When Ca3Al2As4 [Pnnm] is calculated with r²SCAN, the mean atoms-in-molecules (AIM) charge on Ca is 1.44 e, the mean atoms-in-molecules (AIM) charge on Al is 2.00 e and the mean atoms-in-molecules (AIM) charge on As is -2.08 e.

We ran r2SCAN+U on Rb2NaUI6 [P2_1/c] and found that its mean atoms-in-molecules (AIM) charge on Rb is 0.85 e, its mean atoms-in-molecules (AIM) charge on Na is 0.87 e, its mean atoms-in-molecules (AIM) charge on U is 1.89 e and its mean atoms-in-molecules (AIM) charge on I is -0.74 e.

We ran r2SCAN+rVV10 on Ag4SBr2 [P2_1/m] and found that its mean atoms-in-molecules (AIM) charge on Ag is 0.40 e, its mean atoms-in-molecules (AIM) charge on S is -0.69 e and its mean atoms-in-molecules (AIM) charge on Br is -0.46 e.

When Hg2AsF6 [C2/m] is calculated with r2SCAN+rVV10, the mean atoms-in-molecules (AIM) charge on Hg is 0.48 e, the mean atoms-in-molecules (AIM) charge on As is 3.25 e and the mean atoms-in-molecules (AIM) charge on F is -0.70 e.

When Ti4IrAg [P4/mmm] is calculated with r²SCAN, the mean atoms-in-molecules (AIM) charge on Ti is 0.71 e, the mean atoms-in-molecules (AIM) charge on Ir is -1.81 e and the mean atoms-in-molecules (AIM) charge on Ag is -1.04 e.

When LaPdAu4 [F-43m] is calculated with r²SCAN, the mean atoms-in-molecules (AIM) charge on La is 1.71 e, the mean atoms-in-molecules (AIM) charge on Pd is -0.30 e and the mean atoms-in-molecules (AIM) charge on Au is -0.35 e.

When BaAl3 [P6_3/mmc] is calculated with r²SCAN, the mean atoms-in-molecules (AIM) charge on Ba is 1.16 e and the mean atoms-in-molecules (AIM) charge on Al is -0.39 e.

When C13H9F4I2NOS [P21] is calculated with r2SCAN+rVV10, the mean atoms-in-molecules (AIM) charge on F is -0.69 e.

When Ca2Cu3AgGe4 [P-4m2] is calculated with r²SCAN, the mean atoms-in-molecules (AIM) charge on Ca is 1.41 e, the mean atoms-in-molecules (AIM) charge on Cu is -0.27 e, the mean atoms-in-molecules (AIM) charge on Ag is -0.37 e and the mean atoms-in-molecules (AIM) charge on Ge is -0.41 e.

We ran r2SCAN+rVV10 on C3H6K2N10O4 [P-1] and found that its mean atoms-in-molecules (AIM) charge on K is 0.88 e, its mean atoms-in-molecules (AIM) charge on C is 1.21 e, its mean atoms-in-molecules (AIM) charge on O is -1.12 e, its mean atoms-in-molecules (AIM) charge on N is -0.46 e and its mean atoms-in-molecules (AIM) charge on H is 0.61 e.

When NaTl2In3Br6 [C2/m] is calculated with r2SCAN+rVV10, the mean atoms-in-molecules (AIM) charge on Na is 0.87 e, the mean atoms-in-molecules (AIM) charge on Tl is 0.66 e, the mean atoms-in-molecules (AIM) charge on In is 0.72 e and the mean atoms-in-molecules (AIM) charge on Br is -0.72 e.

When CeAgCl6 [C2/m] is calculated with r2SCAN+rVV10, the mean atoms-in-molecules (AIM) charge on Ag is 0.83 e, the mean atoms-in-molecules (AIM) charge on Ce is 2.19 e and the mean atoms-in-molecules (AIM) charge on Cl is -0.50 e.

When Mn2O(PO4) [P-1] is calculated with r2SCAN+U, the mean atoms-in-molecules (AIM) charge on Mn is 1.72 e, the mean atoms-in-molecules (AIM) charge on P is 3.88 e and the mean atoms-in-molecules (AIM) charge on O is -1.46 e.

When Zr5SiSb3 [P6_3/mcm] is calculated with r²SCAN, the mean atoms-in-molecules (AIM) charge on Zr is 1.19 e, the mean atoms-in-molecules (AIM) charge on Si is -1.38 e and the mean atoms-in-molecules (AIM) charge on Sb is -1.52 e.

When Tl2AgICl4 [P2/m] is calculated with r2SCAN+rVV10, the mean atoms-in-molecules (AIM) charge on Tl is 0.77 e, the mean atoms-in-molecules (AIM) charge on Ag is 0.53 e, the mean atoms-in-molecules (AIM) charge on I is 0.33 e and the mean atoms-in-molecules (AIM) charge on Cl is -0.60 e.

When EuHg2 [P6/mmm] is calculated with r²SCAN, the mean atoms-in-molecules (AIM) charge on Eu is 1.33 e and the mean atoms-in-molecules (AIM) charge on Hg is -0.67 e.

When Ba4LuSbO8 [Cmmm] is calculated with r²SCAN, the mean atoms-in-molecules (AIM) charge on Ba is 1.54 e, the mean atoms-in-molecules (AIM) charge on Lu is 2.16 e, the mean atoms-in-molecules (AIM) charge on Sb is 3.01 e and the mean atoms-in-molecules (AIM) charge on O is -1.42 e.

When C12H16Br2CuN8 [C2/c] is calculated with r2SCAN+rVV10, the mean atoms-in-molecules (AIM) charge on Cu is 1.12 e, the mean atoms-in-molecules (AIM) charge on C is 0.62 e, the mean atoms-in-molecules (AIM) charge on N is -1.33 e, the mean atoms-in-molecules (AIM) charge on H is 0.22 e and the mean atoms-in-molecules (AIM) charge on Br is -0.74 e.

When Tl4Br3F2 [C2/m] is calculated with r2SCAN+rVV10, the mean atoms-in-molecules (AIM) charge on Tl is 0.80 e, the mean atoms-in-molecules (AIM) charge on Br is -0.55 e and the mean atoms-in-molecules (AIM) charge on F is -0.78 e.

When RuTe2 [Pa-3] is calculated with r²SCAN, the mean atoms-in-molecules (AIM) charge on Ru is -0.05 e and the mean atoms-in-molecules (AIM) charge on Te is 0.03 e.

When CsAgHfCl6 [P-31c] is calculated with r2SCAN+rVV10, the mean atoms-in-molecules (AIM) charge on Cs is 0.90 e, the mean atoms-in-molecules (AIM) charge on Ag is 0.64 e, the mean atoms-in-molecules (AIM) charge on Hf is 2.52 e and the mean atoms-in-molecules (AIM) charge on Cl is -0.68 e.

When Yb3GaC [Pm-3m] is calculated with r²SCAN, the mean atoms-in-molecules (AIM) charge on Yb is 1.35 e, the mean atoms-in-molecules (AIM) charge on Ga is -1.95 e and the mean atoms-in-molecules (AIM) charge on C is -2.11 e.

We ran r²SCAN on LuNiPb [P-62m] and found that its mean atoms-in-molecules (AIM) charge on Lu is 1.56 e, its mean atoms-in-molecules (AIM) charge on Ni is -0.92 e and its mean atoms-in-molecules (AIM) charge on Pb is -0.63 e.

We ran r2SCAN+rVV10 on RbK2AsCl6 [R3] and found that its mean atoms-in-molecules (AIM) charge on Rb is 0.86 e, its mean atoms-in-molecules (AIM) charge on K is 0.87 e, its mean atoms-in-molecules (AIM) charge on As is 1.39 e and its mean atoms-in-molecules (AIM) charge on Cl is -0.67 e.

We ran r²SCAN on Dy4O4(BO3)Cl [P2_1/c] and found that its mean atoms-in-molecules (AIM) charge on Dy is 2.20 e, its mean atoms-in-molecules (AIM) charge on B is 2.41 e, its mean atoms-in-molecules (AIM) charge on O is -1.49 e and its mean atoms-in-molecules (AIM) charge on Cl is -0.80 e.

We ran r²SCAN on Ba2Mg5Ga3 [Ibam] and found that its mean atoms-in-molecules (AIM) charge on Ba is 1.17 e, its mean atoms-in-molecules (AIM) charge on Mg is 0.93 e and its mean atoms-in-molecules (AIM) charge on Ga is -2.33 e.

When PrBiCu2O2Se2 [P4mm] is calculated with r²SCAN, the mean atoms-in-molecules (AIM) charge on Pr is 2.09 e, the mean atoms-in-molecules (AIM) charge on Bi is 1.81 e, the mean atoms-in-molecules (AIM) charge on Cu is 0.36 e, the mean atoms-in-molecules (AIM) charge on O is -1.31 e and the mean atoms-in-molecules (AIM) charge on Se is -1.00 e.

We ran r²SCAN on Ta2Cr3Si [R-3m] and found that its mean atoms-in-molecules (AIM) charge on Ta is 0.74 e, its mean atoms-in-molecules (AIM) charge on Cr is -0.13 e and its mean atoms-in-molecules (AIM) charge on Si is -1.10 e.

We ran r²SCAN on LaCoSb3 [Pbcm] and found that its mean atoms-in-molecules (AIM) charge on La is 1.50 e, its mean atoms-in-molecules (AIM) charge on Co is -0.18 e and its mean atoms-in-molecules (AIM) charge on Sb is -0.44 e.

We ran r²SCAN on HfNb2Al [P21/m] and found that its mean atoms-in-molecules (AIM) charge on Hf is 1.04 e, its mean atoms-in-molecules (AIM) charge on Nb is -0.02 e and its mean atoms-in-molecules (AIM) charge on Al is -0.99 e.

We ran r²SCAN on ScHf5Fe6 [Immm] and found that its mean atoms-in-molecules (AIM) charge on Sc is 1.46 e, its mean atoms-in-molecules (AIM) charge on Hf is 1.32 e and its mean atoms-in-molecules (AIM) charge on Fe is -1.34 e.

We ran r²SCAN on Ba2Pt4SnSb3 [P-4m2] and found that its mean atoms-in-molecules (AIM) charge on Ba is 1.31 e, its mean atoms-in-molecules (AIM) charge on Pt is -1.02 e, its mean atoms-in-molecules (AIM) charge on Sn is 0.54 e and its mean atoms-in-molecules (AIM) charge on Sb is 0.31 e.